DFT results

PBEsol+DMFT gives the point defect Au_Si in B20 CoSi (substituted fraction x = 1/16) a largest lasting moment of a d shell in the paramagnet of 0.170 μB and a largest instantaneous moment of a d shell of 1.305 μB.
GGA-PBEsol gives the point defect Sb_Ge in ordered WGe0.5Si1.5 (P21/m) (substituted fraction x = 1/4) a density of states within about 0.4 eV of the Fermi level of 0.191 states/eV per atom.
vdW-DF2 predicts that the GaZn2PN4 (100) surface (I-4) (4.5 Å thick film) has an ionization energy of 5.89 eV.
SevenNet-0 (machine-learned potential) gives the TlF (010) surface (Pmmn) (4.4 Å thick film) a surface energy of 0.16 J/m2.
OFR2 gives Cl substituting for B in La3Rh9B2Sb (P-3m1) (1 in 4) a density of states within about 0.4 eV of the Fermi level of 0.649 states/eV per atom.
HSEsol gives the point defect Si_Sn (7-fold site) in Sn7Ru3 (Im-3m) (substituted fraction x = 1/28) a calculated gap between filled and empty levels of 0.000 eV.
r2SCAN+D3(BJ)-ATM gives the AlRu4Ti3 (100) surface (I4/mmm) (8.6 Å thick film) a work function of 4.59 eV.
PBEsol+DMFT gives Sc2Mn2SiGe (Pmn21) (remark: not the ground state) a largest lasting moment of a d shell in the paramagnet of 3.094 μB and a largest instantaneous moment of a d shell of 3.360 μB.
r²SCAN gives the (11-20) surface of La2IrAg (R-3m) (12.6 Å film) a work function of 3.06 eV.
HSE gives a (10-10) film of MgScCu2 (about 11 Å thick (on the ordered crystal's own axes), with Au for the outermost Cu) a density of states within about 0.2 eV of the Fermi level of 0.514 states/eV per atom.
MS1 gives the point defect V_Se (q = 0) in PdTeSe (P21/m) (supercell size: 48 atoms) a density of states within about 0.4 eV of the Fermi level of 0.416 states/eV per atom.
TM gives the YLuO4 (010) surface (Cm) (9.1 Å thick film) (remark: doubtful: the run may have ended in a false, metastable or unconverged electronic or spin state) an electron affinity of 2.38 eV.
GGA-PBEsol predicts that the point defect Ag_Sr in SnSrSeTe (Pmm2) (substituted fraction x = 1/8) has a calculated widest gap near the Fermi level of 0.264 eV and a calculated gap between filled and empty levels of 0.000 eV.
r2SCAN+SOC gives the (001) surface of WP4 (C2/c) (5.4 Å film) a density of states within about 0.2 eV of the Fermi level of 0.557 states/eV per atom.
GGA-PBEsol gives a (110) film of YAu2In (about 7 Å thick, with Hg for the outermost Au) a work function of 4.31 eV.
HSE predicts that the point defect H_i (q = 0) in CuPdHf4 (P4/mmm) (supercell size: 54 atoms) has a density of states within about 0.4 eV of the Fermi level of 0.516 states/eV per atom.